Simulation summary

Pd2Si in P-62m, Na dissolved, chemical potentials bounded by the elemental phases or spontaneous vacancy formation, competing compounds not considered | RPBE on r2SCAN geometries (remark: the same calculation in r2SCAN missed its lab check) | equilibrium E_a for Pd-vacancy-assisted diffusion from the ground-state site, Pd-rich: 3.64 eV | Q (V_Pd mechanism, equilibrium, Si-rich, from the most stable site): 1.42 eV